compound; space group; method; m*_DOS,e [m₀]; valence-band DOS effective mass [m₀]; closest approach in energy of the next band to the lowest conduction band in the vicinity of the CBM [eV]; electron effective mass in the lightest direction [m₀]; maximum directional electron effective mass [m₀]; energy of the lowest opposite-spin conduction state above the conduction band minimum [eV]
CaF6Sn; No. 148; r2SCAN+rVV10; 0.71; 36.98; 4.12; 0.71; 0.73; 0.00